Hf2ZrS4Se2, sheet, +3.2% uniaxial strain along a shortest lattice vector, other dimensions held; HSE06@PBE; ionization energy: 6.69 eV
TiSSe, sheet, on the lattice of SnSSe; DFT-LDA (remark: doubtful); ionization energy: 6.01 eV
TaRhS<sub>4</sub>, 2D slab; rSCAN; ionization energy: 6.14 eV
ZnCl<sub>2</sub>, 2D slab, biaxial strain ε<sub>∥</sub> = +2%; PBE+D3(BJ); ionization energy: 8.02 eV
Hf2Se3S, sheet; DFT (PBE); ionization energy: 5.57 eV
HfZrSnS<sub>6</sub>, 2D slab; HSE06 hybrid DFT; ionization energy: 7.26 eV
WSSe, 2D slab, biaxial strain ε<sub>∥</sub> = +1.2%; r2SCAN meta-GGA (remark: doubtful); ionization energy: 5.89 eV
BiSbI<sub>6</sub>, 2D slab, uniaxial Δa/a<sub>0</sub> = -1%, with a the shortest lattice vector; r2SCAN meta-GGA; ionization energy: 6.55 eV
SnSb<sub>2</sub>Te<sub>4</sub>, 2D slab, uniaxially strained in-plane by +6%, normal to a shortest lattice vector, remaining dimensions unchanged; DFT-LDA; ionization energy: 5.18 eV
GaTe, 2D slab; DFT (PBEsol); ionization energy: 5.34 eV
ordered SnSe<sub>0.5</sub>S<sub>1.5</sub>, 2D slab, biaxial strain ε<sub>∥</sub> = +0.75%; HSE06@PBE; ionization energy: 7.08 eV
SnGeSb<sub>4</sub>Te<sub>8</sub>, 2D slab, biaxial strain ε<sub>∥</sub> = +2%; SCAN; ionization energy: 4.86 eV
InTe, 2D slab, biaxial strain ε<sub>∥</sub> = +1%; PBE0@PBE; ionization energy: 6.06 eV
Sb3GaSe4Te2, sheet, +1.5% biaxial strain in its plane; RPBE+D3 (remark: doubtful); ionization energy: 4.77 eV
SnSSe, 2D slab; rSCAN (remark: doubtful); ionization energy: 6.76 eV
Bi<sub>5</sub>SbSeTe<sub>8</sub>, 2D slab, ε = +1.5% along the shortest lattice translation, zero transverse strain; DFT-LDA; ionization energy: 5.49 eV